| Compound | Functional | Remark | Result |
|---|---|---|---|
| P4/mmm FePt(101) on a R-3c RhF3(11-20) substrate | r2SCAN+rVV10 | this method failed a lab check: work of separation | ideal work of separation 2.52 J/m² |
| Pmmn Ag3Sn(001) on an I4/mmm Ca4Sb2O(001) substrate | r2SCAN+rVV10 | this method failed a lab check: work of separation | ideal work of separation 1.03 J/m² |
| R-3m Ba2NF(0001) on a Cmcm Ta3N5(001) substrate | r2SCAN+rVV10 | - | ideal work of separation 1.22 J/m²; minimum interfacial distance 2.05 Å; interface dipole -0.582 eV |
| Im-3m Li(110) on a P4/mmm BaNb4O6(001) substrate | r2SCAN+rVV10 | - | ideal work of separation 1.83 J/m²; minimum interfacial distance 1.86 Å; ΔΦ (Li relative to BaNb4O6) 0.0886 eV |